At the LAK on r2SCAN geometries level, Zn-doped Si (Fd-3m, 7.7×10²⁰ cm⁻³, 1.56 at.% substitutional Zn) (periodic array of neutral dopants, at the undoped r2SCAN lattice, no spin-orbit coupling) (remark: not checked against measurements; its carriers are neither clearly free nor bound) shows a host-core-aligned shift of the conduction band minimum (CBM) with doping of 0.086 eV, a retained spectral weight at the conduction band minimum (CBM) of 98 %, a projection of the CBM state onto Zn of 1.0 % and a CB edge exchange splitting (minority spin minus majority spin) of 0.009 eV.

At the TASK on r2SCAN geometries level, heavily doped BAs (F-43m) with 1.56% substitution of B by Cd ([Cd] = 5.7×10²⁰ cm⁻³) (periodic array of neutral dopants, at the undoped r2SCAN lattice, no spin-orbit coupling) (remark: not checked against measurements; its carriers are neither clearly free nor bound) shows a host-core-aligned shift of the conduction band minimum (CBM) with doping of 0.035 eV, a retained spectral weight at the conduction band minimum (CBM) of 97 % and a projection of the CBM state onto Cd of 0.8 %.